In-Ga-Zn oxide (amorphous, 10:1:1 metal atomic ratio), O atom (bonded to 3 In at 2.02 to 2.13 Å), defect-free, quenched sample 2 / r2SCAN (remark: such values missed their lab check; a learned potential made the glass) / ¹⁷O quadrupole coupling C_Q (eQV_zz/h) 4.55 MHz / EFG asymmetry parameter η 0.10
Ga-Zn-O in the amorphous phase (Ga:Zn at. ratio 1:5), O atom (bonded to 1 Ga and 2 Zn; 2.78 Å from the defect) at an O vacancy holding two H (charge 0; as two H on metals; the missing O was bonded to 2 Ga and 1 Zn; nearest metals Ga at 1.7 Å, Zn at 1.9 Å, Ga at 2.9 Å, Zn at 3.4 Å and Zn at 3.6 Å) / HSE06 on r2SCAN geometries (remark: such values missed their lab check; a learned potential made the glass; includes a lasting rearrangement of the glass) / ¹⁷O quadrupole coupling C_Q (eQV_zz/h) 4.16 MHz